First-principles data

We ran r²SCAN on CaPtGe in P2$_{1}$/c, monoclinic and found that its calcium electric field gradient (V$_{zz}$) is -1.28 ×10²¹ V/m², its (V$_{xx}$ − V$_{yy}$)/V$_{zz}$ at the Ca site is 0.35, its magnitude of the Ca quadrupole coupling constant is 1.26 MHz, its maximum calcium nuclear quadrupole resonance (NQR) frequency is 0.267 MHz, its germanium electric field gradient (V$_{zz}$) is -7.68 ×10²¹ V/m² and its (V$_{xx}$ − V$_{yy}$)/V$_{zz}$ at the Ge site is 0.90.